We ran GGA-PBE on substitutional Ga on the Si site (4-fold site) in Si2CGe (space group P3m1, trigonal) (sublattice concentration 1/18) (remark: doubtful) and found that its N(E) within ~0.4 eV of EF is 0.239 states/eV per atom.